- ThB2P2O10 in Cc, monoclinic: DFT-r2SCAN ion-clamped dielectric constant 2.49, wavenumber of the lowest optical phonon at the Γ point 41 cm-1, highest zone-centre vibrational frequency including the LO shift 1529 cm-1
- La2MoO6 in I-42m, tetragonal: DFT-r2SCAN ion-clamped dielectric constant 3.89